## MgCo6Ge6 (magnesium cobalt germanide) (space group P6/mmm), under uniaxial strain of +3.6% in the [11-20] direction
PET-OMAD-S (machine-learned potential) results
strain energy per atom: 10.99 meV per atom
uniaxial normal stress (compression negative): 7.596 GPa

## TiTaRu2 (space group P4/mmm)
PBE results
formation enthalpy: -0.53 eV/atom